Calculated properties

MACE-MPA-0 (machine-learned potential) run on monoclinic SnGeSi₂O₈ [Pm], -1% biaxial strain in the (001) plane finished: V/N = 9.5 Å³ per atom
PBE+D3(BJ) run on monoclinic TaMoAs₂Cl₂ [Cm], +2.4% uniaxial strain along [001] finished: largest Cl–ligand distance in the first coordination shell = 2.496 Å, mean transverse strain ε_trans = 0.365 %
PBE run on δ′-NbN [P63/mmc], +2.4% uniaxial strain along [0001] (remark: without LO-TO splitting) finished: ω_max(Γ) = 610 cm⁻¹
PBE run on tetragonal TiVO₄ [I4̄m2] finished: V/N = 11.3 Å³ per atom
PET-OMat-S (machine-learned potential) run on cubic ordered Hf₀.₇₅Ti₀.₂₅N [Pm3̄m] finished: B_0 = 261 GPa
PBE run on tetragonal TiNi₄As₂ [P4₂/mnm] finished: DOS within ~0.4 eV of E_F = 0.796 states/eV per atom
PBEsol run on orthorhombic CoCu₃ [Cmmm] finished: a-axis lattice constant = 5.053 Å, b = 7.193 Å, c lattice constant = 2.452 Å, density = 9.300 g/cm³, average nearest-neighbor distance = 2.452 Å
WC run on orthorhombic Mg₃ZnS₃Se [Pmm2], -2% biaxial strain in the (001) plane finished: calculated E_g (direct) = 2.556 eV
LDA run on Au3In4 [I4/mmm] finished: E_form = -0.10 eV/atom
SevenNet-0 (machine-learned potential) run on rhombohedral Nb₂MnCoSb₂ [R3m], +3% uniaxial strain along [11-20] finished: V/N = 18.0 Å³ per atom
PBE run on Mg2GeSiO6 [R3] finished: hole eff. mass (directional harmonic avg.) = 2.186 mₑ
LAK run on orthorhombic tantalum(V) oxide (Ta₂O₅) [Pmmn], on the lattice of V2O5 (remark: doubtful) finished: CBM effective mass = 1.25 mₑ